{"formula": "ordered PbTi₀.₅Zr₀.₅O₃", "sg": "P4/mmm", "xc": "PBE", "formation energy [eV/atom]": -2.3}
{"formula": "MgCaNH", "sg": "I4₁md", "xc": "PBE", "formation energy [eV/atom]": -0.6}
{"formula": "Mg5Cd2O7", "sg": "I4/mmm", "case": "+3% biaxial strain in the (001) plane, other dimensions held", "xc": "PET-MAD-S 1.6 (machine-learned potential)", "energy relative to the unstrained cell [meV/atom]": 19.61, "mean in-plane stress, positive in tension [GPa]": 8.930}
{"formula": "CuCoLa₂Sb₄", "sg": "P4̄m2", "case": "(001) in-plane biaxial strain of +1.5%", "xc": "PBEsol", "lattice constant a [Å]": 4.451, "lattice constant c [Å]": 9.754, "density [g/cm³]": 7.626, "mean distance to the nearest neighbour [Å]": 2.885, "shortest distance from La to its first shell of neighbours [Å]": 3.227, "longest distance from La to its first shell of neighbours [Å]": 3.647}